Simulation summary

SnZrTi₂O₈ [I4̄] / SevenNet-l3i5 (machine-learned potential) (remark: doubtful: the cell and its end members may not have kept one structure) / alloy formation enthalpy from the I41/a parent compounds TiZrO₄ and TiSnO₄ 2.378 meV/atom